Calculated properties

Within r²SCAN, triclinic BiSbAsPO₁₀ (P1) (remark: doubtful: it includes the strain energy of another functional's geometry) is found to have a mixing energy relative to BiSbAs₂O₁₀ and BiSbP₂O₁₀ in the P-1 structure of 6.410 meV/atom.